## ScSbO3 (R-3, rhombohedral)
HSE06 results
calculated direct gap Eg^dir: 4.92 eV